DFT results

Q: What does LAK on r2SCAN geometries give for a Zn atom (bonded to 4 O; 2.79 Å from the defect) at an O vacancy holding two H (charge +2; as one H on metal and a hydroxyl; the missing O was bonded to 4 Zn; nearest metals Zn at 1.7 Å, Zn at 2.0 Å, Zn at 2.2 Å, Zn at 2.6 Å and In at 3.1 Å) in amorphous In-Zn oxide (In:Zn = 1:5) (remark: such values missed their lab check; a learned potential made the glass; includes a lasting rearrangement of the glass)?
A: The C_Q(⁶⁷Zn) is 18.4 MHz.

Q: What does HSE06 on r2SCAN geometries give for a Zn atom (bonded to 3 O; to 4 O without the defect; 3.58 Å from the defect) at an O vacancy holding one H (charge -1; as H on metal; the missing O was bonded to 1 Ga and 3 Zn; nearest metals Zn at 1.6 Å, Zn at 2.2 Å, Zn at 2.2 Å, Ga at 2.3 Å and Zn at 3.3 Å) in amorphous Ga-Zn oxide (Ga:Zn = 1:5) (remark: such values missed their lab check; a learned potential made the glass; it may ionize in a larger cell; metals trap two of the electrons, and in HSE06 such forms are almost never as stable as charge +1)?
A: The C_Q(⁶⁷Zn) is 19.6 MHz.